Simulation summary

gas-phase reaction MoOBr3⁻ → MoBr3 + O⁻; ωB97M-V//ωB97X-D3(BJ) (remark: not checked against measurements; unsure, as CCSD(T) disagrees); dissociation energy (T = 0 K): 7.76 eV
gas-phase dissociation AlCl(NMe2)2⁻ → Al(NMe2)2 + Cl⁻; ωB97M-V//ωB97X-D3(BJ) (remark: not checked against measurements); dissociation energy (T = 0 K): 1.89 eV
gas-phase dissociation CoCl2(NCMe)⁺ → CoCl2 + MeCN⁺, NCMe: acetonitrile; ωB97M-V//ωB97X-D3(BJ) (remark: not checked against measurements); dissociation energy (T = 0 K): 3.68 eV
gas-phase dissociation Ir(OMe)3⁺ → Ir(OMe)2⁺ + OCH3; ωB97M-V//ωB97X-D3(BJ) (remark: not checked against measurements); dissociation energy (T = 0 K): 2.35 eV